Computed values

AgSrCO3F (P-6m2), on the lattice of KSrCO3F / HSE06 / calculated smallest direct gap 3.232 eV
chlorine monofluoride (P2₁/c), at a pressure of 6 GPa / DD-r2SCANH / calculated band gap 5.12 eV
SrCaNi₂Si₂ (P4mm) / HSE06 / calculated band gap 0.00 eV
CdInGaSe₂Te₂ (C2) / r2SCAN / volume 31.5 Å³/atom
ScTiCu₄In₂ (P4/mmm) / PBEsol / bulk modulus 123 GPa
GaTeH (P-1) / rVV10 / calculated band gap 0.81 eV
AgNCO (R-3), at a pressure of 4 GPa / HSE06 / calculated smallest direct gap 4.366 eV
Hf₃TiCN₃ (Immm) / PET-MAD-S 1.6 (machine-learned potential) / shear modulus (Hill average) 153.9 GPa / Young's modulus (Hill average) 379.4 GPa / Poisson's ratio (Hill average) 0.233 / longitudinal speed of sound in a polycrystal 6.168 km/s / transverse speed of sound in a polycrystal 3.641 km/s / elastic Debye temperature 533.7 K
AgCuCo₂O₄ (P-6m2) / HSE06 / volume 10.3 Å³/atom
ordered In₀.₅Ga₀.₅P (P3m1), at a pressure of 0.5 GPa / LDA / volume 22.1 Å³/atom
NbMoSeTe₃ (P3m1) / optB88-vdW (remark: doubtful: a missing or small moment may come from starting with too little spin, or none) / magnetic moment 0.01 μB/atom
Al4BN5 (R3m) / HSE06 / calculated band gap 4.18 eV